LaRuFeSi2 [I-4m2, #119] by MGGAC => calculated energy gap 0.00 eV
Cd2HgTe3 [Pmn21, #31], (1 0 0) slab, 9.2-Å-thick slab by r²SCAN => calculated energy gap 1.46 eV
Y6ZnSe5 [C2/m, #12], (0 1 0) slab, 6.1-Å-thick slab by r²SCAN => calculated energy gap 0.00 eV
Hf3AuCu2Zn3 [P-62m], (10-10) surface, 12.0 Å film by LDA => calculated energy gap 0.00 eV
LaCu2GaGe [P4/nmm, #129], (1 0 0) slab, 8.4-Å-thick slab by LDA => calculated energy gap 0.00 eV
Ti4MnRh3 [P4/mmm, #123] by HSE06 => calculated energy gap 0.00 eV
CaBi2O6 [P-31m], (11-20) surface, 5.5 Å film by HSE06 => calculated energy gap 2.45 eV
Sc2Se3 [R-3m], sheet, 3 layers by HSE06+D3 => calculated energy gap 2.23 eV [measured: bulk Sc2Se3 (Fddd): band gap 2.13 eV]
MoVSeTe3 [C2/m, #12], two-dimensional structure, 1L by LDA => calculated energy gap 0.00 eV
CdSn4Se5 [I4/m], (100) surface, 18.6 Å film by sX-LDA (remark: doubtful: the cells may differ in a second way, such as a distortion that only some of them made, so their differences needn't come from the stated change) => calculated energy gap 0.82 eV
AlHfNbO6 [P42nm, #102], (1 0 0) slab, 9.3-Å-thick slab by rMS-RPBEl => calculated energy gap 2.96 eV
Pd3Se [Cmcm], (100) surface, 7.7 Å film by HISS => calculated energy gap 0.00 eV